| compound | symmetry | system | method | average outward movement of the atoms coordinating the defect site [Å] | largest displacement of a host atom [Å] |
|---|---|---|---|---|---|
| NiK3O2 | P41212, tetragonal | neutral oxygen monovacancy, simulation box of 24 atoms | r2SCAN | 0.009 | 0.777 |
| Hg5CdTe6 | Pm, monoclinic | neutral antisite cadmium on the mercury sublattice (site 2 of 5), simulation box of 24 atoms | r2SCAN | -0.004 | 0.005 |
| CuInW2O8 | P2 | neutral W vacancy (site 2 of 2), 24-atom cell | HSE06 | 0.235 | 0.501 |
| LiMgCl2Br | P21/m | neutral Li vacancy, 30-atom cell | r2SCAN | 0.060 | 0.253 |